First-principles data

NiWF6 in R-3; DFT (PBEsol); shear modulus (Hill average): 20.58 GPa; Young's modulus (Hill average): 49.96 GPa; elastic constant C11: 46.54 GPa; elastic constant C12: 4.95 GPa; elastic constant C13: 27.54 GPa; elastic constant C33: 79.62 GPa